First-principles data

## AlBSb$_{2}$ (space group #160), neutral aluminum vacancy, supercell of 28 atoms
DFT (PBE) results
near-Fermi-level density of states (DOS, window half-width ≈ 0.4 eV): 0.201 states/eV per atom

## RuO$_{2}$ (space group #141)
DFT (PBE) results
near-Fermi-level density of states (DOS, window half-width ≈ 0.4 eV): 0.662 states/eV per atom

## TiVO$_{4}$ (space group #113)
DFT (LDA) results
near-Fermi-level density of states (DOS, window half-width ≈ 0.4 eV): 0.402 states/eV per atom
spin polarization P close to the Fermi level: 77.21 %
largest single-site spin moment (m$_{max}$): 0.994 μ_B

## HfZrNbN3 (space group C2), O substituting for N (site 1 of 3), 1 in 15
DFT (PBE) results
near-Fermi-level density of states (DOS, window half-width ≈ 0.4 eV): 0.334 states/eV per atom

## PtPdZn$_{2}$ (space group #47)
DFT (PBE) results
near-Fermi-level density of states (DOS, window half-width ≈ 0.4 eV): 0.207 states/eV per atom

## TiSSe (space group #156), chlorine on the selenium site (site 3 of 3), 1/12 substitution
PBE+D3(BJ) results
near-Fermi-level density of states (DOS, window half-width ≈ 0.4 eV): 0.313 states/eV per atom

## RuBr$_{3}$ (space group #193), iodine on the bromine site, 1/18 substitution
optB88-vdW results
near-Fermi-level density of states (DOS, window half-width ≈ 0.4 eV): 0.616 states/eV per atom

## SrTaO3 (space group R-3m)
DFT (PBEsol) results
near-Fermi-level density of states (DOS, window half-width ≈ 0.4 eV): 0.220 states/eV per atom

## NbWCrN$_{3}$ (space group #156), antimony on the niobium site (site 1 of 2), doped with 25% antimony
DFT (PBEsol) results
near-Fermi-level density of states (DOS, window half-width ≈ 0.4 eV): 0.501 states/eV per atom
spin polarization P close to the Fermi level: 10.89 %

## NaTl-type LiZn (space group #227)
DFT (PBEsol) results
near-Fermi-level density of states (DOS, window half-width ≈ 0.4 eV): 0.323 states/eV per atom

## WC-type TaC
DFT (PBEsol) results
near-Fermi-level density of states (DOS, window half-width ≈ 0.4 eV): 0.743 states/eV per atom
maximum zone-centre vibrational frequency of the computational cell: 529.9 1/cm

## HfZr$_{2}$N$_{3}$ (space group #164), oxygen on the nitrogen site (next to 6 Zr), doped with 16.7% oxygen
DFT (PBEsol) results
near-Fermi-level density of states (DOS, window half-width ≈ 0.4 eV): 0.337 states/eV per atom

## LiMg$_{3}$Ag$_{4}$ (space group #229)
DFT (PBEsol) results
near-Fermi-level density of states (DOS, window half-width ≈ 0.4 eV): 0.324 states/eV per atom

## NiCuAl2 (space group P4/mmm), neutral Al-on-Ni antisite, 32-atom cell
AM05 results
near-Fermi-level density of states (DOS, window half-width ≈ 0.4 eV): 0.233 states/eV per atom

## TaW3Si8 (space group P4/mmm), neutral O interstitial, 24-atom cell
DFT (PBEsol) results
near-Fermi-level density of states (DOS, window half-width ≈ 0.4 eV): 0.194 states/eV per atom

## ordered Ga$_{0.6}$In$_{0.4}$Sb (space group #160)
DFT (PBEsol) results
remark: doubtful
near-Fermi-level density of states (DOS, window half-width ≈ 0.4 eV): 0.057 states/eV per atom